Calculated properties

Calculations on the gas-phase reaction AlH(CH3)2 → AlH(CH2) + CH4 with ωB97M-V//PBE0-D3(BJ) (remark: not checked against measurements) yield a reaction enthalpy at 298 K of 264.2 kJ/mol.
Calculations on CH2CO_ads on tungsten (110) with detailed balance with unit sticking on optB88-vdW//rev-vdW-DF2 (remark: the same calculation in rev-vdW-DF2 missed its lab check on binding energies) yield a log10 of the desorption rate constant in s⁻¹ (200 °C) of -12.5, a log10 of the desorption rate constant in s⁻¹ (300 °C) of -7.2 and a log10 of the desorption rate constant in s⁻¹ (400 °C) of -3.5.
With r²SCAN, we obtain for Ru_i in amorphous Zn2SiO4 (charge state +3, averaged over the lowest-energy site in each cell) (remark: this method missed its lab check; a learned potential made the glass) a distance from Ru to its nearest atom of 1.94 Å.
Calculations on an additional Li atom in phosphosilicate glass (PSG) containing one P atom for every eight Si atoms (charge state +1, EF at midgap, averaged over the lowest-energy site of each cell) with DD-PBE0 on r2SCAN geometries (remark: not checked against measurements; the glass is a bond-switching model) yield a solution energy (against a free Li atom) of -4.17 eV.
Calculations on the point defect As(Al) in wurtzite AlN (P63mc, hexagonal) (defect conc. 1E20/cm³, charge 0) with r2SCAN + T-matrix and Boltzmann transport (remark: this method missed its lab check) yield a mean phonon-defect scattering rate from the force-constant change alone (2 THz) of 1.7 ns⁻¹, a mean phonon-defect scattering rate from the force-constant change alone (3 THz) of 14 ns⁻¹, a mean phonon-defect scattering rate from the force-constant change alone (4 THz) of 110 ns⁻¹, a mean phonon-defect scattering rate from the force-constant change alone (6 THz) of 130 ns⁻¹, a mean phonon-defect scattering rate from the force-constant change alone (8 THz) of 96 ns⁻¹ and a mean phonon-defect scattering rate from the force-constant change alone (12 THz) of 87 ns⁻¹.
With optB88-vdW//rev-vdW-DF2, we obtain for the reaction SiCl3N(C(CH3)(NCH(CH3)2))(CH(CH3)2)* → SiCl2N(C(CH3)(NCH(CH3)2))(CH(CH3)2)* + Cl* on Ni/Si-terminated NiSi(111) (remark: the same calculation in rev-vdW-DF2 missed its lab check) an energy of the transition state relative to the gas-phase reactant of -0.63 eV.
With transition-state theory on HSE06-D3(BJ)//r2SCAN+rVV10, we obtain for the etch step (*Si)(*SiF)2SiF + HF(g) → (*SiF)2SiF2 + *SiH (HF breaking the Si-Si back bond) on Si(110), with one F on each top Si atom (1.25 nm² cell) (remark: r2SCAN+rVV10 missed its lab check on barriers) a log10 of the rate of crossing the barrier in s⁻¹ (from the gas at 1 Torr, per free site, 25 °C) of -22.4, a log10 of the rate of crossing the barrier in s⁻¹ (from the gas at 1 Torr, per free site, 250 °C) of -11.4, a log10 of the rate of crossing the barrier in s⁻¹ (from the gas at 1 Torr, per free site, 600 °C) of -5.5 and a log10 of the rate constant of crossing the barrier in s⁻¹ (from the adsorbed state, 25 °C) of -15.8.
With r2SCAN+rVV10//rev-vdW-DF2, we obtain for Ti(CH3CH(CH3)O)(CH3C(CH3)O) adsorbed on Al-terminated γ-TiAl(110) (remark: the same calculation in rev-vdW-DF2 missed its lab check; the energy of spin polarization is rev-vdW-DF2's; the slab's lower magnetic state isn't used) a formation energy (against Ti(s), CH4(g), H2O(g) and H2(g)) of 1.49 eV.
With CCSD(T)//ωB97X-D3(BJ), we obtain for the gas-phase dissociative ionization e⁻ + Y(NH2)2 → Y(NH2) + NH2⁺ + 2 e⁻ (remark: not checked against measurements) a thermochemical threshold energy at 0 K of 14.68 eV.
Calculations on the PS⁺ + S + 2e⁻ channel in electron ionization of gaseous PS2 with PBE0-D3(BJ)//ωB97X-D3(BJ) (remark: not checked against measurements) yield a thermochemical threshold energy at 0 K of 11.46 eV.
With detailed balance with unit sticking on rev-vdW-DF2, we obtain for MoO2I adsorbed on Si-terminated Mo5Si3(110) (remark: this method missed its lab check on binding energies) a log10 of the desorption rate constant in s⁻¹ (200 °C) of -28.3, a log10 of the desorption rate constant in s⁻¹ (300 °C) of -20.0 and a log10 of the desorption rate constant in s⁻¹ (400 °C) of -14.1.
Calculations on an O atom (bonded to 2 Ga and 2 Zn; 3.01 Å from the defect) at an O vacancy holding one H (charge +1; as H on metal; the missing O was bonded to 2 Ga and 2 Zn; nearest metals Zn at 1.8 Å, Zn at 2.0 Å, Ga at 2.5 Å, Zn at 3.0 Å and Ga at 3.0 Å) in gallium zinc oxide (amorphous, 1 Ga per 1 Zn) with LAK on r2SCAN geometries (remark: such values missed their lab check; a learned potential made the glass) yield a quadrupole coupling C_Q of ¹⁷O of 2.70 MHz.
With rev-vdW-DF2, we obtain for a single platinum solute atom on a substitutional site 2.2 Å below the (0001) surface of titanium (remark: this method missed its lab check on pure metals; magnetic, but relaxed without spin) a substitution energy (Pt taken from solid Pt, Ti returned to solid Ti) of -1.56 eV and a segregation energy (from the like site 4.5 Å deep, negative if this site is favored) of 0.31 eV.
Calculations on a free pair of neutral nitrogen and germanium atoms (lowest-energy electronic solution found, head-on encounter, energy as ECM) with scalar-relativistic LDA (remark: not checked against measurements) yield a distance of closest approach (at 1 eV) of 1.272 Å, a distance of closest approach (at 3 eV) of 1.233 Å, a distance of closest approach (at 10 eV) of 1.139 Å, a distance of closest approach (at 30 eV) of 0.993 Å, a distance of closest approach (at 100 eV) of 0.774 Å and a distance of closest approach (at 300 eV) of 0.566 Å.
Calculations on an O atom (bonded to 3 Zn; 3.41 Å from the defect) at an O vacancy (charge 0; the missing O was bonded to 1 In and 3 Zn; nearest metals Zn at 1.7 Å, In at 1.9 Å, Zn at 1.9 Å, Zn at 2.2 Å and Zn at 3.0 Å) in indium zinc oxide (amorphous, 1 In per 3 Zn) with r²SCAN (remark: not checked against measurements; a learned potential made the glass; it may ionize in a larger cell; with the core hole its sign may differ) yield an initial-state O 1s binding-energy shift (relative to its element's mean in the defect-free film) of -0.65 eV and an initial-state O 1s binding-energy shift (relative to the same atom without the defect) of 0.11 eV.
Calculations on polar orthorhombic ZrO2 (space group 29) with a cation-site Te fraction of 3.12% (0 GPa, Zr31TeO64 quasirandom supercell, single configuration) with r2SCAN+rVV10 (remark: not checked against measurements) yield a mean optical permittivity of 5.13.
Calculations on a free-standing 0.78 nm thick (001) film of MoSi2 (I4/mmm) (6 atomic layers, both faces Si-terminated and cut 1.29 Å above the next Mo layer, with 9.7 N atoms/nm² adsorbed in an ordered layer on the top face, 300 K, current along [010], by projection on atomic spheres) with r²SCAN yield a share of the ballistic conductance (layer 6 from the top, Si) of 10.0 %.
With optB88-vdW//rev-vdW-DF2, we obtain for the reaction HCHO* → HCO* + H* on Si-terminated CoSi2(111) (remark: not checked against measurements) a reaction energy (each species adsorbed separately) of 0.07 eV.
With scalar-relativistic r2SCAN, we obtain for a free pair of neutral chlorine and rubidium atoms (lowest-energy electronic state found) a highest occupied orbital energy (0.5 Å apart) of -4.69 eV, a highest occupied orbital energy (0.6 Å apart) of -3.94 eV, a highest occupied orbital energy (0.7 Å apart) of -4.29 eV, a highest occupied orbital energy (0.8 Å apart) of -4.07 eV, a highest occupied orbital energy (0.9 Å apart) of -2.69 eV and a highest occupied orbital energy (1 Å apart) of -1.82 eV.
Calculations on SiH2* → SiH* + H* on Co/Si-terminated CoSi(100) with rev-vdW-DF2 yield a Si-H distance in the transition state (breaking bond) of 2.51 Å, a magnitude of the transition state's imaginary frequency (rigid slab) of 342 cm-1, a net Bader charge on the adsorbate in the transition state of 0.16 e and a zero-point correction to the forward barrier of -0.05 eV.
Calculations on an O vacancy near the interface of HfO2/SiO2 on Si(110) (2.5 Å into the amorphous SiO2 from interface 1, the upper (110) face of Si against SiO2, at a site bonded to 2 Si) with r²SCAN (remark: one site in one model; shallow levels aren't counted) yield a stable charge across the gap of Si of 0.00 e.
With scalar-relativistic MP2, we obtain for a free pair of neutral sodium and strontium atoms (lowest-energy state found, separate α and β spatial orbitals) (remark: unlike r2SCAN's) a net number of unpaired spins (0.8 Å apart) of 1.
With PBE0-D3(BJ)//ωB97X-D3(BJ), we obtain for the gas-phase dissociative ionization e⁻ + BMe2(NMe2) → BMe2 + NMe2⁺ + 2 e⁻ (remark: not checked against measurements; a ground state's spin is unsure; the ion is taken intact, though it has a lower isomer) a thermochemical threshold energy at 0 K of 13.77 eV.
Calculations on N substituting for Se in free-standing monolayer 1T-HfSe2 with rev-vdW-DF2 (remark: depends on the cell's size; not checked against measurements) yield a formation energy when neutral (from N2 gas and solid Se) of 0.17 eV.